Computed values

crystal & case & method & remark & result \\
\hline
Mo thermal ALD on Mo(321) with Mo(CO)6 as the precursor and H2 as the co-reactant & doses: 10 Pa for 2 s then 100 Pa for 10 s, with 5 s purges & a mean-field microkinetic model on rev-vdW-DF2 (worse than guessing on published processes) & this model missed its lab check; every site acts as a step edge in the model; the model has no sink for the precursor's carbon, so any that stays limits growth; saturation is unsure, as dense layers rebuild the surface; unlimited, CVD-like growth from an endless supply of gas, with solid C favoured & net Mo GPC at 300 °C 500 atoms/nm²; net Mo GPC at 400 °C 5800 atoms/nm² \\
thermal ALD of MoSi2 on Si-terminated tetragonal MoSi2(112) from MoF6, then SiHCl3, then H2 & doses: 10 Pa for 2 s then 100 Pa for 10 s then 100 Pa for 10 s, with 5 s purges & a mean-field microkinetic model on optB88-vdW//rev-vdW-DF2 (worse than guessing on published processes) & this model missed its lab check; saturation is unsure, as dense layers rebuild the surface; no growth of MoSi2, with solid MoF3 favoured; that may be false, as this functional puts deposition too far uphill; not yet steady & net Mo GPC at 200 °C 0.022 atoms/nm²; net Si GPC at 200 °C -0.012 atoms/nm²; net Mo GPC at 300 °C 0.00 atoms/nm²; net Si GPC at 300 °C -0.043 atoms/nm² \\
thermal ALD of Mo3Si on Si-terminated Mo3Si(110) from MoH2Cp2, then SiH3Cl & doses: 10 Pa for 2 s then 100 Pa for 10 s, with 5 s purges & a mean-field microkinetic model on rev-vdW-DF2 (worse than guessing on published processes) & this model missed its lab check; growth from the precursor alone may be false; the model has no sink for the precursor's carbon, so any that stays limits growth; no growth of Mo3Si, with solid SiC favoured; that may be false, as this functional puts deposition too far uphill & net Mo GPC at 100 °C 0.00 atoms/nm²; net Si GPC at 100 °C 0.00 atoms/nm²; net Mo GPC at 200 °C 0.00 atoms/nm²; net Si GPC at 200 °C 0.00 atoms/nm²; net Mo GPC at 300 °C 0.00 atoms/nm²; net Si GPC at 300 °C 0.00 atoms/nm² \\